First-principles data

Crystal, Space group, System, Functional, Remark, Result
Cs5GdO4, Cm, -, DFT (PBE), -, formation enthalpy -1.62 eV per atom
CuFeF4, P2_1/c, -, r2SCAN+U, -, largest atomic magnetic moment 3.47 μ_B; saturation magnetisation μ_0M_s 0.00 T
Ba2HfOF6, C2/c, -, r2SCAN meta-GGA, -, average volume per atom 15.1 Å3/atom
FeOCl2, P1, -, r2SCAN+U, -, largest atomic magnetic moment 3.90 μ_B; saturation magnetisation μ_0M_s 0.00 T; energetic preference for ferromagnetism over the lowest-lying alternative ordering -103 meV per magnetic atom
Cs2AsF5, I4mm, -, PBE0, -, average volume per atom 23.7 Å3/atom
CrMo2Cl9, P1, -, r2SCAN meta-GGA, -, total magnetic moment per atom 0.00 μ_B/atom
B2 thallium(I) chloride, -, -, DD-RSH-CAM with spin-orbit coupling, -, offset of the lowest direct gap above the band gap calculated with DD-RSH-CAM 0.26 eV
POI3, P2_1/m, -, optB86b-vdW, -, average volume per atom 36.5 Å3/atom
Ti2Bi, I4/mmm, "double counting: fixed, kelvin: 600", "PBEsol+DMFT at 600 K with a fixed double counting, paramagnetic", -, "computed paramagnetic-phase band gap from dynamical mean-field theory 0.0 eV; DMFT mass renormalization 1.6; DMFT-calculated electronic heat capacity coefficient per f.u. 15.9 mJ/(mol K²); DMFT long-time local moment along one axis in the paramagnetic state, maximum over sites 0.6 μ_B; maximum DMFT instantaneous local moment √⟨m_z²⟩ 1.79 μ_B"
PuW2O7, Cmc2_1, -, r2SCAN meta-GGA, the magnetic order is undecided, total magnetic moment per atom 0.00 μ_B/atom
Ti2NiIr, I4/mmm, -, r2SCAN meta-GGA, -, total magnetic moment per atom 0.00 μ_B/atom
LiFePt2, P4/mmm, -, DFT (PBE), -, ρ 13.74 g/cc; energy above the lowest-energy combination of other phases 18 meV per atom; crystal binding energy relative to isolated atoms 4.80 eV per atom; density of states at the Fermi energy 0.39 per eV per atom
Lu5AgSe8, C2/m, -, r2SCAN+rVV10, -, ρ 7.54 g/cc; crystal binding energy relative to isolated atoms 5.25 eV per atom
Co2Pt3O8, R-3m, -, r2SCAN+U, -, largest atomic magnetic moment 2.44 μ_B; saturation magnetisation μ_0M_s 0.00 T; energetic preference for ferromagnetism over the lowest-lying alternative ordering -10 meV per magnetic atom
Ni5Zr3Te6, P31m, -, r2SCAN+rVV10, -, total magnetic moment per atom 0.00 μ_B/atom
La2GeAs, Cmcm, -, r2SCAN meta-GGA, -, K0 66 GPa